zinc-blende CdTe (F-43m), +3% uniaxial strain along [110] | PET-OMat-S (machine-learned potential) | E_strained − E_unstrained: 3.708 meV/atom | uniaxial stress (tension positive): 1.121 GPa
Zr4Sn2CN (P-3m1) | HSE06 (remark: without LO-TO splitting) | ω_max(Γ): 586 1/cm
V2Al3 (C2/m), uniaxial strain ε = -1% along [001] | PET-OMAD-S (machine-learned potential) (remark: without LO-TO splitting) | ω_max(Γ): 376 1/cm
Ba5Sb2OTe (P4/mmm) | HSE06 | ρ: 5.139 g/cm3 | ⟨d_NN⟩: 3.143 Å | a-axis length: 5.207 Å | c-axis lattice parameter: 12.80 Å | mean Te-site bond distance (CN = 2): 3.349 Å
ZrTiPd (P4/nmm), +1.6% (001) biaxial strain, out-of-plane dimension fixed | r²SCAN (remark: without LO-TO splitting) | ω_max(Γ): 278 1/cm
K3AuC4N4 (R3c) | PET-OMat-S (machine-learned potential) | enthalpy of formation: -0.23 eV atom⁻¹
CaRu2P2 (I4/mmm), fixed YbRu2P2 cell | r²SCAN+rVV10 | average DOS within approximately ±0.2 eV of the Fermi level: 0.261 states/eV per atom
YIn2Sc3O6 (C2/m) | HISS | V/N: 15.5 Å³ per atom
Ba2LuPO6 (Fm-3m), fixed Ba2LuSbO6 cell | HSE06 | calculated band-gap energy: 4.41 eV
ordered In0.25Al0.75As0.25P0.75 (Amm2) | r²SCAN | enthalpy of formation: -0.60 eV atom⁻¹
K2ThBr6 (P-31m), uniaxial strain ε = -1% along [11-20] | HSEsol | calculated band-gap energy: 5.55 eV
Ga3BN3As (P3m1) | SCAN+rVV10 | enthalpy of formation: -0.50 eV atom⁻¹
VRuAuZn (F-43m) | MACE-MPA-0 (machine-learned potential) | V/N: 14.6 Å³ per atom
Au3Si (P63/mmc) | HSE06 | V/N: 17.1 Å³ per atom
NiAl4Pb (P4/mmm) | PET-OMat-S (machine-learned potential) (remark: without LO-TO splitting) | ω_max(Γ): 314 1/cm
GaAl2N3 (P4/nmm), ε_biax = +1.2% in the (110) plane | PBEsol (remark: without LO-TO splitting) | ω_max(Γ): 772 1/cm